Calculated properties

zinc silicon nitride [No. 156], (11-20) surface plane, t_film = 7.6 Å by PBEsol -> calculated smallest direct gap 1.094 eV